Benchmark for ThCu2Si2 (I4/mmm)

Lattice constant c. Calculations give 9.743 Å with DFT-r2SCAN and 9.701 Å with DFT-PBEsol. Experiment gives 9.864 Å (ThCr2Si2 type, X-ray diffraction).

Lattice constant a. Calculations give 4.119 Å with DFT-r2SCAN and 4.082 Å with DFT-PBEsol. Measurements give 4.104 Å (ThCr2Si2 type, X-ray diffraction).